First-principles data

TASK run on interstitial H near the interface of nitrided SiO2 on the polar faces of 4H-SiC, 1.1 Å into the amorphous SiO2 from interface 1, the Si face, (0001), of 4H-SiC against nitrided SiO2, bonded to 1 C at charge +2, bonded to 1 Si at charge -1 (remark: one site in one model; one charge is only metastable; includes a wider rearrangement of the stack; the same calculation in HSE06 missed its lab check) finished: (+2/+1) charge transition level above the VBM of 4H-SiC = -0.41 eV